DFT results

| Formula | Functional | Remark | Volumetric mass density of the gate dielectric [g/cm^3] | Optical dielectric constant of the insulator |
|---|---|---|---|---|
| amorphous Sr0.7Ti0.3O1.3/3C-SiC heterojunction | DFT (r2SCAN) | a learned potential made the glass; this method failed its lab check | 3.965 | 3.248 |
| amorphous Ga0.6Al0.4O1.5/3C-SiC heterojunction | DFT (r2SCAN) | a learned potential made the glass; this method failed its lab check | 4.226 | 3.096 |
| amorphous Si2Tb2O7/1L-WSe2 heterojunction | DFT (r2SCAN) | a learned potential made the glass; this method failed its lab check | 5.251 | 2.980 |
| amorphous Ga0.6Zn0.4O1.3 on Si | DFT (r2SCAN) | a learned potential made the glass; this method failed its lab check | 5.067 | 3.596 |